DFT results

1. PtSe4 [P21/c]: TM (remark: doubtful: it includes the strain energy of another functional's geometry) formation energy -0.16 eV/atom
2. Rh2AgSn4 [R-3m], (10-11) surface, 3.6 Å film: HSE06 hybrid DFT (remark: doubtful: it includes the strain energy of another functional's geometry) surface energy 0.86 J/m2
3. KGeH3 (potassium germyl) [Pm, No. 6]: B1WC theoretical widest gap near the Fermi level 3.469 eV, theoretical gap between filled and empty levels 3.469 eV
4. Pd2Te2SeS [P21], neutral S-on-Te antisite (site 1 of 2), 24-atom cell, from the pure elements: optB88-vdW (remark: doubtful: it includes the strain energy of another functional's geometry) formation energy -0.56 eV
5. Sn4S5 [I4/m, No. 87]: r2SCAN meta-GGA density of states within about 0.2 eV of the Fermi level 0.382 states/eV per atom, shear modulus (Hill average) 22.03 GPa, Young's modulus (Hill average) 57.77 GPa, elastic constant C11 89.51 GPa, elastic constant C12 27.11 GPa, elastic constant C13 30.23 GPa
6. TiV2Se6, neutral antisite Ti on the vanadium sublattice in a sheet, periodic cell with 27 atoms: MS-B86bl density of states within about 0.4 eV of the Fermi level 0.333 states/eV per atom, spin polarisation near the Fermi level 60.86 %, largest spin moment on one atom 1.485 μB
7. LaPtAuSi2(100) [P4/nmm, No. 129], 6.5 Å slab: r2SCAN+SOC work function 4.06 eV
8. VTeI [P21/m, No. 11], ultrathin sheet, layer number N = 1: HSEsol largest spin moment on one atom 2.223 μB
9. NiPt, (001) surface slab, approx. thickness 8 Å, Ru instead of the outermost Ni: HSE06 hybrid DFT (remark: doubtful) magnetic moment 1.03 μB/atom
10. Cs2Cu2Cd2SeS3 [Cm]: HSE06 hybrid DFT theoretical band gap 3.00 eV
11. LaIrAl [Pnma, No. 62], neutral Ir vacancy, periodic cell with 24 atoms: rMS-RPBEl density of states within about 0.4 eV of the Fermi level 0.608 states/eV per atom
12. HfTi2Te6, neutral Hf-on-Ti antisite in a sheet, 36-atom cell: r2SCAN meta-GGA work function 4.97 eV
13. KSnFI2 [P21/m, No. 11], ultrathin sheet, 2 ML: SevenNet-0+D3(BJ) (machine-learned potential) cleavage energy 0.27 J/m2
14. L21 Ni2CuSb, neutral Ni vacancy, periodic cell with 32 atoms: r2SCAN meta-GGA density of states within about 0.4 eV of the Fermi level 0.497 states/eV per atom
15. EuC2 (europium dicarbide) [I4/mmm, No. 139], (100) surface, 7.6 Å slab: DFT (PBEsol) mean distance to the nearest neighbour 1.714 Å, distance between the film's outermost nuclei 5.856 Å, shortest distance between two atoms 1.268 Å
16. ordered EuMg0.5Zn0.5Al3 [C222, No. 21]: DFT (PBEsol) bulk modulus 60 GPa
17. Ni2AgIn [P-3m1], Ge substituting for In (6-fold site), 1 in 9: r2SCAN+rVV10 density of states within about 0.4 eV of the Fermi level 0.748 states/eV per atom
18. LiRh4GaO8 [F-43m, No. 216]: DFT (PBEsol) theoretical widest gap near the Fermi level 0.659 eV, theoretical gap between filled and empty levels 0.659 eV
19. MgZn3Se3Te [R3m]: PET-MAD-S 1.6 (machine-learned potential) lowest optical phonon at the zone centre (negative if imaginary) 36.78 cm⁻¹
20. LaIr2Al3 [P6/mmm, No. 191], La-site Sr, 1/6 substitution: optB88-vdW (remark: doubtful: it includes the strain energy of another functional's geometry) substitution energy 0.69 eV
21. MgLa3Bi5 [P63/mcm, No. 193], Mg-site Cu, 1/4 substitution: DFT (PBEsol) density of states within about 0.4 eV of the Fermi level 0.580 states/eV per atom
22. SnS (tin monosulfide) [P4/nmm, No. 129], (001) surface, 23.0 Å slab: DFT (PBEsol) electron affinity 3.68 eV [measured: SnS (Pnma): electron affinity = 3.65 eV (single crystal, 300 K, XPS and IPES)]
23. NbRhNi2 [Pmmn], Ru substituting for Rh, 1 in 8: r2SCAN+rVV10 substitution energy 0.46 eV
24. ordered Hf0.4Zr0.6S1.4Se0.6 [Cm, No. 8], ultrathin sheet, 2 ML: r2SCAN+D3(BJ) hole mass (harmonic mean over directions) 0.245 m_e
25. Hf2PdNiSi4 [Pm]: DFT (PBEsol) density of states within about 0.4 eV of the Fermi level 0.470 states/eV per atom
26. Sr5CaSeTe5 [Cm, No. 8]: PET-MAD-S 1.6+D3(BJ) (machine-learned potential) transverse speed of sound in a polycrystal 2.249 km/s, elastic Debye temperature 227.5 K
27. Sc3RhCu2, (10-10) surface slab, film thickness ~8 Å, {211}-oriented with respect to the parent cubic axes: HISS+SOC work function 3.42 eV
28. MgScPt [P31m, No. 157], Mg-site Cd, 1/9 substitution: r2SCAN+SOC density of states within about 0.4 eV of the Fermi level 0.679 states/eV per atom
29. ZnIn6GeN8 [Pm, No. 6], In-site Al (site 6 of 6), 1/12 substitution: vdW-DF3-opt2 (remark: doubtful: it includes the strain energy of another functional's geometry) substitution energy -2.89 eV
30. Si3Ge2Sn [I-4m2, No. 119]: PET-OMAD-S (machine-learned potential) shear modulus (Hill average) 33.37 GPa, Young's modulus (Hill average) 86.21 GPa, elastic constant C11 122.4 GPa, elastic constant C12 34.19 GPa, elastic constant C13 51.54 GPa, elastic constant C33 101.5 GPa
31. Hf3Ta4NbC8 [P2/m, No. 10], C-site P (next to 3 Hf, 1 Nb and 2 Ta), 1/16 substitution: r2SCAN meta-GGA substitution energy 1.78 eV
32. A15 Nb3Ir, Nb-site Rh, 1/24 substitution: r2SCAN+SOC density of states within about 0.4 eV of the Fermi level 0.703 states/eV per atom